Calculated properties

crystal & symmetry & system & theory & remark & result \\
\hline
tetragonal CsCd$_4$P$_3$ & P4/mmm, tetragonal & Sn$_{P}$ (4-fold site), 1 in 12 & hybrid DFT (HSE06) & doubtful & total magnetic moment per cell 1 μB \\
hexagonal SiSn(11$\bar{2}$0) surface & P6$_3$mc, hexagonal & 8.4 Å film, hydrogen-capped & hybrid DFT (HSE06) & - & computed bandgap 2.12 eV \\
Y5Co2Pt & Fmmm & neutral Pt-on-Co antisite, 32-atom cell & DFT (PBEsol) & - & near-Fermi-level density of states (DOS, window half-width ≈ 0.4 eV) 0.955 states/eV per atom \\
K2TlBr3 & Immm & - & MACE-MPA-0 (machine-learned potential) & - & minimum optical phonon frequency ω$_{min}$ at the Γ point (imaginary modes negative) 34.94 cm-1 \\
AuAsTe4 & C2/m & (010) surface, 6.3 Å film & BLYP & doubtful: it includes the strain energy of another functional's geometry & surface energy 0.11 J m-2 \\
Zr2Sn & Pnma & (100) surface, 11.8 Å film & r²SCAN+SOC & - & surface energy 1.68 J m-2 \\
orthorhombic Hf$_2$ZrCo$_4$Si$_4$ & Immm, orthorhombic & - & MACE-MPA-0 (machine-learned potential) & - & polycrystalline transverse sound velocity 3.627 km s⁻¹; Debye temperature from elastic constants 496.9 K \\
orthorhombic AuAg$_3$(001) surface & Cmcm, orthorhombic & 4.7 Å film & BLYP & - & work function φ 4.49 eV \\